DFT results

Task: estimate the HSE06 result for tungsten incorporated on the titanium sublattice in L12 TiIr3 [Pm-3m] (1 out of 8) (remark: doubtful: it includes the strain energy of another functional's geometry).
Answer: substitution energy 1.1 eV

Q: What does PBEsol give for ordered NiSi0.125Ge0.875 [R3]?
A: The electronic DOS in a window of about ±0.4 eV centered on the Fermi energy is 0.464 states/eV per atom and the ΔH_mix relative to NiSi (P213) and NiGe (P213) is 4.992 meV/atom.

Q: What does r2SCAN give for Co4 Fe3 Ge2 [P-3m1]?
A: The atomic volume is 12 Å³ per atom.

Task: estimate the PBEsol result for BaRuV2O8 [P-3m1].
Answer: atomic volume 15 Å³ per atom

Q: What does PET-OMat-S (machine-learned potential) give for the neutral lithium interstitial in As3 Ga1 In6 P4 [Cm] (28-atom host supercell, chemical potentials taken from the elemental phases)?
A: The formation energy E_f is -0.6 eV.

Task: estimate the PET-OMat-S (machine-learned potential) result for a (1 1 0)-oriented Al5 Cu2 Ni2 Ru1 surface [P4/mmm] (6.3 Å slab).
Answer: E_surf 1.5 J/m2

Q: What does PBEsol+DMFT give for V2FePt6 [P-62m] (remark: not the ground state)?
A: The largest screened d-shell local moment in the paramagnetic phase is 2.368 Bohr magnetons and the largest equal-time local magnetic moment of any d shell is 2.700 Bohr magnetons.

Q: What does r2SCAN give for a (1 1 0)-oriented Co1 Mn1 Ni2 Pt2 surface [P2/m] (13.7 Å slab)?
A: The mean NN distance is 2.531 Å, the film thickness measured between the outermost atomic centers is 12.75 Å and the closest atom–atom distance is 2.476 Å.

Q: What does LDA give for a neutral indium vacancy (site 2 of 2) in Ag1 In4 Mg5 [P4/mmm] (40-atom host supercell, chemical potentials taken from the elemental phases) (remark: doubtful: it includes the strain energy of another functional's geometry)?
A: The formation energy E_f is 0.8 eV.

Task: estimate the MS1 result for tin incorporated on the antimony sublattice (site 5 of 5) in Al1 Ga5 P1 Sb5 [P1] (1 out of 10) (remark: doubtful: it includes the strain energy of another functional's geometry).
Answer: substitution energy 1.0 eV

Q: What does HISS give for Ru3Rh2CoAl6 [Immm]?
A: The electronic DOS in a window of about ±0.4 eV centered on the Fermi energy is 0.206 states/eV per atom.

Task: estimate the HSE03 result for the (11-20) surface of CsLiTeCl6 [P312] (9.9 Å film).
Answer: calculated band gap Eg 2.3 eV

Task: estimate the r2SCAN+D3(BJ) result for a (1 1 0)-oriented F6 Na1 Rb2 Ru1 surface [Fm-3m] (12.0 Å slab).
Answer: E_vac − E_VBM 4.4 eV

Task: estimate the r2SCAN result for a neutral tellurium vacancy in Ga1 Se2 Te1 Y4 [P2/m] (simulation box of 32 atoms).
Answer: electronic DOS in a window of about ±0.4 eV centered on the Fermi energy 0.385 states/eV per atom

Q: What does HSE06 give for a (1 0 1)-oriented Ti1 W4 surface [I4/m] (8.6 Å slab)?
A: The electronic DOS in a window of about ±0.2 eV centered on the Fermi energy is 0.555 states/eV per atom.

Task: estimate the PET-MAD-S 1.6 (machine-learned potential) result for K2 Pt1 Sb2 [Cmcm].
Answer: softest optical mode frequency at q = 0 (negative if unstable) 20.28 cm⁻¹

Q: What does PBEsol give for lead incorporated on the aluminum sublattice (site 3 of 3) in Al3 Au8 [R-3c] (1 out of 12)?
A: The substitution energy is 2.0 eV.

Q: What does r2SCAN+rVV10 give for tin incorporated on the indium sublattice in Ba2 In1 O6 Ru1 [Fm-3m] (1 out of 4) (remark: not the ground state)?
A: The net spin magnetization integrated over the cell is 11.07 Bohr magnetons and the maximum local spin moment is 1.712 Bohr magnetons.

Task: estimate the PBEsol result for the (100) surface of SrCo2Ga2 [P4/nmm] (4.2 Å film).
Answer: calculated band gap Eg 0.0 eV

Task: estimate the r2SCAN result for Rh3 Ru1 [Pm-3m].
Answer: a-axis length 3.794 Å

Q: What does SCAN give for bulk Janus 2H-MoSSe?
A: The conduction-band effective mass is 0.59 m0.

Task: estimate the r2SCAN result for Mg3 Pr1 [Fm-3m].
Answer: maximum local spin moment 2.297 Bohr magnetons

Q: What does LAK give for ordered PbSe0.5Te0.5 [I41/amd]?
A: The E_f is -0.6 eV atom⁻¹.

Task: estimate the PBEsol result for Ge2 Mo1 V1 Zr1 [Pmc21].
Answer: bulk modulus B 175 GPa

Task: estimate the LDA result for a sheet of S3 Se1 Ta1 W1 [Pm] (number of layers: 3) (remark: doubtful).
Answer: electron work function 5.8 eV

Task: estimate the r2SCAN result for a (10-10)-oriented Au1 O2 Y1 surface [P63/mmc] (6.1 Å slab).
Answer: E_surf 0.8 J/m2

Task: estimate the LAK result for TaW2S4Se2 [Cm].
Answer: electronic DOS in a window of about ±0.4 eV centered on the Fermi energy 0.269 states/eV per atom

Q: What does WC give for Ba2CaTaO6 [C2/m] (remark: doubtful: it includes the strain energy of another functional's geometry)?
A: The E_f is -3.0 eV atom⁻¹.

Q: What does HSE06 give for lutetium incorporated on the vanadium sublattice in barium orthovanadate [R-3m] (1 out of 4)?
A: The a-axis length is 5.907 Å, the c-axis length is 21.38 Å, the average of the 4 shortest interatomic distances from the doping site is 2.102 Å and the atomic volume change ΔΩ/Ω0 is 4.091 %.

Task: estimate the optPBE-vdW result for a (0 0 1)-oriented Au1 Ba2 O4 surface [I4/mmm] (6.4 Å slab).
Answer: electronic DOS in a window of about ±0.2 eV centered on the Fermi energy 0.271 states/eV per atom

Q: What does HSE06 give for the (100) surface of Ni7In3 [C2/m] (13.0 Å film)?
A: The calculated band gap Eg is 0.0 eV.

Q: What does HSE06 give for a (0 1 0)-oriented Ca3 Ge4 Ir2 surface [C2/m] (6.4 Å slab) (remark: doubtful: it includes the strain energy of another functional's geometry)?
A: The E_surf is 1.1 J/m2.